Compound & Space group & Functional & Remark & Result & observed \\
\hline
Li$_2$Ni$_2$(SO$_4$)$_3$ & Cc & r2SCAN+U & - & largest atomic moment 1.73 μB; magnetisation 0.00 T; lead of parallel spins over the best other order -4.7 meV per magnetic atom & - \\
AgGe$_{23}$O$_{47}$ & Pm & r2SCAN & the magnetic order is undecided & largest atomic moment 0.50 μB; magnetisation 0.02 T; lead of parallel spins over the best other order 0.0 meV per magnetic atom & - \\
TaMnCo$_2$Sb$_2$ & I$\bar{4}$2d & r2SCAN & - & largest atomic moment 3.94 μB; magnetisation 0.45 T; size of the spin polarisation at Fermi level 100 %; lead of parallel spins over the best other order 63 meV per magnetic atom & - \\
Mn4Ni7Sn6 & Im-3m & r2SCAN & - & largest atomic moment 4.21 μB; magnetisation 0.79 T; size of the spin polarisation at Fermi level 34 %; lead of parallel spins over the best other order 11 meV per magnetic atom & - \\
MnGa$_{14}$SiAs$_{16}$ & Cm & r2SCAN & - & largest atomic moment 4.09 μB; magnetisation 0.00 T; lead of parallel spins over the best other order -2 meV per magnetic atom & - \\
CrTaO4 & I41md & HSE06 & the magnetic order is undecided & largest atomic moment 2.46 μB; magnetisation 0.00 T; lead of parallel spins over the best other order -1 meV per magnetic atom & - \\
MnGeO4 & Pnma & r2SCAN+rVV10 & - & largest atomic moment 2.50 μB; magnetisation 0.00 T; lead of parallel spins over the best other order -1 meV per magnetic atom & - \\
Ni8OSe15 & Cm & r2SCAN & - & largest atomic moment 1.26 μB; magnetisation 0.03 T; size of the spin polarisation at Fermi level 0.00 % & - \\
K15O8 & F-43m & r2SCAN & the magnetic order is undecided & largest atomic moment 0.16 μB; magnetisation 0.02 T; lead of parallel spins over the best other order 0.0 meV per magnetic atom & - \\
MnGa$_3$Nb$_{11}$WO$_{36}$ & P1 & r2SCAN & the magnetic order is undecided & largest atomic moment 4.07 μB; magnetisation 0.09 T; lead of parallel spins over the best other order 0.0 meV per magnetic atom & - \\
FeIr$_4$B$_2$ & P$\bar{3}$m1 & r2SCAN & - & largest atomic moment 3.27 μB; magnetisation 0.00 T; size of the spin polarisation at Fermi level 0.00 %; lead of parallel spins over the best other order -18 meV per magnetic atom & - \\
CuMgSi$_2$O$_6$ & P2$_1$/c & r2SCAN & - & largest atomic moment 0.69 μB; magnetisation 0.00 T; lead of parallel spins over the best other order -1 meV per magnetic atom & - \\
Ti$_2$Ge & P6$_3$/mmc & r2SCAN & - & largest atomic moment 0.41 μB; magnetisation 0.00 T; size of the spin polarisation at Fermi level 0.00 %; lead of parallel spins over the best other order -7 meV per magnetic atom & - \\
AgF$_2$ & Cmc2$_1$ & r2SCAN & the magnetic order is undecided & largest atomic moment 0.56 μB; magnetisation 0.26 T; lead of parallel spins over the best other order 0.0 meV per magnetic atom & AgF2 (orthorhombic, Pbca): ordered moment = 0.66 μB (for Ag, 4.2 K) \\
TlSr$_2$OsMo$_2$O$_{12}$ & C2/c & r2SCAN & the magnetic order is undecided & largest atomic moment 0.31 μB; magnetisation 0.04 T; lead of parallel spins over the best other order 0.0 meV per magnetic atom & - \\
KVO$_2$ & R$\bar{3}$m & r2SCAN & - & largest atomic moment 1.52 μB; magnetisation 0.00 T; lead of parallel spins over the best other order -18 meV per magnetic atom & - \\